Simulation summary

r2SCAN+rVV10 run on clean Ni(100) surface after uptake of 12.5 H atoms/nm², lateral cell area of 0.96 nm² (remark: this method missed its lab check on level shifts) finished: work function = 5.09 eV, change in work function from the unmodified surface = 0.04 eV
RPBE//r2SCAN+rVV10 run on clean Si(001)-2×1 with one C atom at the nearest top-layer site of the same type, not bonded to the site, reaction AsH3(g) → AsH2* + H* (dissociative adsorption) at the two atoms of one dimer (bare Si and bare Si), 2.36 nm² slab cell (remark: r2SCAN+rVV10 missed its lab check on barriers) finished: activation barrier (from the adsorbed state) = 0.54 eV, transition-state energy (relative to the separated reactants) = 0.11 eV, reverse barrier = 2.04 eV
r2SCAN+rVV10 run on a-Si2N2O (NH2: 1.7 nm⁻², OH: 3.4 nm⁻², NH: 3.4 nm⁻²), reaction N-H* + MoF6 → N-MoF5* + HF, lateral cell area: 1.18 nm² (remark: its edge-sharing tetrahedra may be unusually reactive; one patch of a glass that a learned potential made; other bonds change too; the slab has a lower form) finished: length of the new Mo-N bond in the product = 1.90 Å
RPBE-D3//r2SCAN+rVV10 run on adsorbed TiBr4 on amorphous SiO2 at an OH coverage of 4.1 groups per nm², undissociated, 0.69 molecules/nm² (remark: the same calculation in r2SCAN+rVV10 missed its lab check; one small patch, and a learned potential made the glass; the surface is metastable, as it has a lower form) finished: adsorption energy (negative if bound) = -0.72 eV
optB88-vdW//rev-vdW-DF2 run on reaction Ni(EtCp)2(g) + 2/3 Si3H8(g) → NiSi2(s) + 2 cyclo[C(CCH2)CHCHCHCH](g) + 17/3 H2(g) (remark: this method missed its lab check, putting depositions too far uphill) finished: electronic reaction energy = 3.87 eV, reaction free energy with each gas at 1 bar (200 °C) = -0.52 eV, reaction free energy with each gas at 1 bar (300 °C) = -1.26 eV, reaction free energy with each gas at 1 bar (400 °C) = -2.00 eV
ωB97X-D3(BJ) run on gas-phase reaction Si(CH3)3(N(CH3)2) + Si(O)(OSiH3)2 → Si(CH3)3(OSi(OSiH3)2(N(CH3)2)), second reactant: a molecular model of a silanone, which is an Si=O; surface modeled: silica finished: Si-N distance (broken bond, in the product) = 3.76 Å, Si-N Mayer bond order (broken bond, in the product) = 0.00, Si-O distance (new bond in the product) = 1.66 Å, Si-O Mayer bond order (new bond in the product) = 1.05, Si-N distance (new bond in the product) = 1.69 Å, Si-N Mayer bond order (new bond in the product) = 1.22
BEEF-vdW on rescaled rev-vdW-DF2 geometries run on migration of the H atom deeper into PtSi at its Si-terminated (011) surface, axes b < a < c, 1.3 H atoms/nm², from its most stable site up to 2.37 Å deep to that 2.37 to 4.73 Å deep (remark: not checked against measurements; a host atom moved far off its site; a lower route may have been missed) finished: overall barrier (without zero-point energy) = 0.76 eV
harmonic transition-state theory on optB88-vdW//rev-vdW-DF2 run on CH3C(C)CH2* → CH3C(C)CH* + H* on Mo(110) (remark: the same calculation in rev-vdW-DF2 missed its lab check on barriers) finished: log10 of the forward rate constant in s⁻¹ (200 °C) = 9.6, log10 of the forward rate constant in s⁻¹ (300 °C) = 10.3, log10 of the forward rate constant in s⁻¹ (400 °C) = 10.8, log10 of the backward rate constant in s⁻¹ (300 °C, per site at unit coverages) = 4.7
LAK on r2SCAN geometries run on amorphous-phase InGaZnO4, Zn atom (with a share of the trapped electrons; neighbours O at 1.98, 2.01 and 2.08 Å; nearest metal In at 2.71 Å; 1.56 Å from the defect) at an O vacancy (charge 0; the missing O was bonded to 3 In and 1 Zn; nearest metals Zn at 1.6 Å, In at 2.0 Å, In at 2.3 Å, In at 2.5 Å and Zn at 3.0 Å) (remark: such values missed their lab check; a learned potential made the glass) finished: quadrupole coupling C_Q of ⁶⁷Zn = -14.5 MHz, field-gradient asymmetry η = 0.60
ωB97X-D3(BJ) run on gaseous SnS, name: tin monosulfide finished: Hirshfeld charge on the Sn atom = 0.37 e, Hirshfeld charge on the S atom = -0.37 e
CCSD(T)//ωB97X-D3(BJ) run on the gas-phase dissociation CH2ClCH2Cl → CH2ClCH2 + Cl, parent molecule: 1,2-dichloroethane (remark: not checked against measurements) finished: bond dissociation energy at 0 K = 3.53 eV
CCSD(T)//ωB97X-D3(BJ) run on gas-phase ion-pair formation e⁻ + ScMe → Sc⁺ + CH3⁻ + e⁻ (remark: not checked against measurements) finished: thermochemical threshold energy at 0 K = 8.86 eV
r²SCAN run on Al atom at the [1-100]-axis symmetric tilt grain boundary on the (11-21) plane of hcp Ru, one impurity atom per 0.84 nm² (remark: not checked against measurements; the host has moments that may be an artifact) finished: free-surface segregation energy from a substitutional site in bulk Ru (negative if bound) (solute at its most stable site on either fracture surface) = -1.39 eV
ωB97M-V//ωB97X-D3(BJ) run on gaseous IrBr3⁻, anion of: iridium tribromide (remark: a ground state's spin is unsure) finished: ground-state spin multiplicity = 2
r²SCAN run on ferroelectric LiNbO3 (R3c, No. 161), In replacing Li (InLi) (remark: this charge state isn't settled) finished: distance from the In atom to its nearest neighbour, O (charge +1) = 2.07 Å, displacement of the In atom from the lattice site (charge +1) = 0.08 Å
r²SCAN run on Mo2N (I41/amd, No. 141), Co diffusion via vacancies, replacing molybdenum, with a molybdenum-site vacancy as its partner finished: Bader charge of Co (at the transition state) = 0.26 e, magnetic moment of Co (at the transition state) = 1.38 μB, relaxation volume (at the transition state) = -4.9 Å³, shortest Co-N distance (at the transition state) = 2.05 Å, shortest Co-Mo distance (at the transition state) = 2.45 Å
LAK on r2SCAN geometries run on In-Ga-Zn oxide (amorphous, 1:3:6 metal atomic ratio), 84 O atoms, sample 1, generated by quenching, no defect introduced (remark: such values missed their lab check; a learned potential made the glass) finished: mean size of the quadrupole coupling C_Q of ¹⁷O (over all) = 3.41 MHz, mean size of the quadrupole coupling C_Q of ¹⁷O (over the 34 bonded to 3 metals) = 4.52 MHz, mean size of the quadrupole coupling C_Q of ¹⁷O (over the 49 bonded to 4 metals) = 2.61 MHz
rev-vdW-DF2 run on CHC* on Co/Si-terminated CoSi2(110) finished: shortest bond from adsorbate C to surface Si = 1.80 Å, shortest bond from adsorbate C to surface Co = 1.91 Å, C-C bond length within the adsorbate = 1.34 Å, C-H bond length within the adsorbate = 1.10 Å
CCSD(T)//PBE0-D3(BJ) run on gas-phase reaction AlMe3(C2H4) → AlMe3 + C2H4 (remark: a ligand is only loosely held) finished: bond dissociation enthalpy at 298 K = 29.2 kJ/mol
HSE06 run on Ge-I, substitutional Hg dopant (HgGe), total spin moment of 1 μB in the -1 charge state and 0 μB in the -2 charge state finished: transition level above valence band (-1/-2) = 0.32 eV, transition level below conduction band (-1/-2) = 0.47 eV [measured: Ge (Fd-3m): defect level above the valence band = 0.23 eV (for Hg, double acceptor, second level), defect level above the valence band = 0.087 eV (for Hg, double acceptor, first level)]
r2SCAN-D4/SMD//B3LYP-D4 with 12 explicit outer waters run on [Ga(H2O)6]³⁺(aq) + C2H3N3(aq) ⇌ [Ga(C2H3N3)(H2O)5]³⁺(aq) + H2O, ligand, in any protonation state: 1,2,3-triazole (remark: the same calculation in ωB97M-V/SMD missed its lab check; the method's mean absolute error on like measurements is 1.9 log units) finished: log10 of the binding constant at 25 °C = -1.9
r2SCAN ΔSCF on r2SCAN+rVV10 geometries run on fully H-covered Si(111) (one terminal H per top Si), C atom (in C5H3F6O2; bonded to 3 F and C; one of 2 alike) of reacted hexafluoroacetylacetone (enol) (turned into C5H3F6O2 (with H from the slab, on Si)), surface coverage 0.87 nm⁻² (remark: its lab check passed, but had no case like this; other products may be lower; less sure, as electrons probably drifted into a level that the hole pulls down) finished: core-level C 1s binding energy (from the vacuum level of the adsorbate-free surface, calibrated to one measured line) = 297.05 eV
PBE0-D3(BJ) run on gas-phase reaction ZnEtCl → ZnCl + Et (remark: the same calculation in ωB97M-V missed its lab check) finished: bond dissociation enthalpy at 298 K = 275.4 kJ/mol, reaction entropy at 298 K and 1 bar = 169 J/(mol K)
optB88-vdW//rev-vdW-DF2 run on SiClN(CH3)2(a) → SiN(CH3)2(a) + Cl(a) step on the C49-TiSi2(021) slab terminated by Si (bulk cell with a < c < b) (remark: the same calculation in rev-vdW-DF2 missed its lab check) finished: activation barrier from the adsorbed reactant = 0.55 eV
transition-state theory with Eckart tunneling on PW6B95-D3(BJ)//ωB97X-D3(BJ) run on gas-phase addition of NH3 to OsO4 to form OsO3(NH2)(OH) (remark: not checked against measurements; may be far slower at low pressure) finished: log10 of the rate constant in cm³ molecule⁻¹ s⁻¹ (100 °C, high-pressure limit) = -30.7, log10 of the rate constant in cm³ molecule⁻¹ s⁻¹ (200 °C, high-pressure limit) = -27.0, log10 of the rate constant in cm³ molecule⁻¹ s⁻¹ (300 °C, high-pressure limit) = -24.5, log10 of the rate constant in cm³ molecule⁻¹ s⁻¹ (400 °C, high-pressure limit) = -22.7
ωB97X-D3(BJ) run on the gas-phase abstraction Cu(acac)2 + CH3 → Cu(CH3C(O)CHC(CH2)O)(acac) + CH4, acac: acetylacetonate finished: C-H distance (reacting bond in the first reactant) = 1.10 Å, C-H Mayer bond order (reacting bond in the first reactant) = 0.95, Hirshfeld charge on the Cu in the first reactant = 0.65 e, Hirshfeld charge on the C at the reaction site in the first reactant = -0.11 e
HSE06 on r2SCAN+rVV10 geometries run on wurtzite AlN doped with 27.1% Sc on the cation sites, (0001) film, in-plane biaxial strain 0%, a single quasi-random Al35Sc13N48 configuration, best (lowest) unconstrained path found for reversing P in 48 f.u. (remark: not checked against measurements) finished: switching barrier = 70.9 meV per formula unit
rev-vdW-DF2 run on the reaction SiHCl* → SiCl* + H* on Rh(211) (remark: this method missed its lab check) finished: activation barrier from the adsorbed reactant = 0.10 eV
HSE06 on r2SCAN+rVV10 geometries run on a free-standing (101) film of 8 cation layers cut from polar orthorhombic (Pca21) HfO2, polar axis c, with 1 × (NH2⁻ added on the positive face and H⁺ added on the negative face) per 36 Å² cell (remark: not checked against measurements) finished: surface energy (mean of both faces, relative to the crystal and free NH3 at 0 K) = 1.39 J/m², energy relative to the bulk monoclinic (P21/c) phase and free NH3 at 0 K = 467.5 meV per cation, energy of the crystal that it was cut from relative to the bulk monoclinic (P21/c) phase = 72.4 meV per cation, energy change from the bare film (per pair of charges put on the faces, taking up NH3, negative if favorable) = -2.417 eV
r2SCAN on HSE06 geometries run on wurtzite GaN (P63mc, No. 186), gallium–nitrogen divacancy (VGa–VN), q = +1, S = 1/2, approximately C1 symmetry finished: net spin on all the Ga atoms = -0.02 electrons, net spin on all the N atoms = 1.02 electrons
r2SCAN ΔSCF run on beta-Si3N4 (P63/m, No. 176), Ge replacing N (GeN), charge -1, on the N site with 3 Si at 1.73 to 1.74 Å, atom: Ge with 3 Si at 2.16 to 2.21 Å, part of the defect (remark: such values missed their lab check) finished: core-level Ge 2p binding-energy shift (relative to Ge on Si's site at charge 0) = -4.39 eV, initial-state part of the Ge 2p shift (relative to Ge on Si's site at charge 0) = -3.52 eV, final-state (screening) part of the Ge 2p shift (relative to Ge on Si's site at charge 0) = -0.87 eV
GGA-PBEsol run on Ca-substituted perovskite SrTiO3 (4 Ca on Sr sites per 8 formula units), one quasi-random cell, (110) film at 0% biaxial strain, space group Pm, pseudocubic axes a ≤ b, single domain at 0 K and fixed strain (remark: the same calculation in r2SCAN+rVV10 missed its lab check; the perovskite cell's tilts and polarity may come from its cation order; a very soft mode makes the permittivity uncertain normal to the film; for one orientation of the dopants; the cell is polar, so this may be a frozen ferroelectric's response; omits the quantum motion that keeps real SrTiO3 non-polar) finished: mean static permittivity = 221, static permittivity normal to the film = 204, static permittivity along a = 366, static permittivity along b = 40.0, static permittivity along c = 256